First-principles data

Ta3CrMo2Co3Pt3 in P-1, No. 2 by DFT (PBEsol) => density 15.34 g/cm³, mean distance to the nearest neighbour 2.648 Å, lattice constant a 5.358 Å, lattice constant b 5.422 Å, lattice constant c 6.619 Å, mean distance from Mo to its 12 nearest neighbours 2.715 Å
Al4P3As in Amm2, No. 38 by DFT (PBEsol) (remark: without LO-TO splitting) => highest zone-center phonon frequency 426 cm⁻¹
La2Al2SeS3 in Pm, No. 6 by HSE06 hybrid DFT (remark: doubtful: the cell and its end members may not have kept one structure) => energy of mixing from LaAlSe2 and LaAlS2 in the Pmn21 structure 8.881 meV/atom
Mg2AgInSe4 in I-42m, No. 121 by DFT (PBEsol) => mean electron effective mass 0.12 electron masses